DFT results

[r²SCAN+U] CsUO₃ (space group Pm3̄m, No. 221): volume = 16.9 Å³ per atom
[r²SCAN] V6IrAl (space group Pm-3): shear modulus = 98.6 GPa, Young's modulus = 257 GPa, Poisson ratio = 0.30, density = 8.08 g/cm³, hydrostatic bulk modulus = 215 GPa, universal anisotropy index = 0.17
[r²SCAN] Ni₆Cu₅Si (space group Cmmm, No. 65): permittivity at 633 nm (ε1) = -9.4, permittivity at 633 nm (ε2) = 17
[r²SCAN+rVV10] SnSb₄Te₇ (space group P3̄m1, No. 164): mean electron effective mass = 0.24 electron masses
[r²SCAN] CaNiAuSi2 (space group I-4m2): colour CIELAB (L*) = 69, colour CIELAB (a*) = 4, colour CIELAB (b*) = -3, colour CIELAB (C*) = 6
[r²SCAN+rVV10] Rb2CeS2Cl2 (space group I4/mmm): formation energy = -2.09 eV per atom
[r²SCAN] Pd3Pt (space group Cmmm): nearest neighbours (Pd–Pd) = 2.76 Å, nearest neighbours (Pt–Pt) = 2.76 Å
[r²SCAN+rVV10] Y₅BTe₂ (space group Pbam, No. 55): mean Bader basin volume (Y) = 21.0 Å³, mean Bader basin volume (B) = 26.8 Å³, mean Bader basin volume (Te) = 39.6 Å³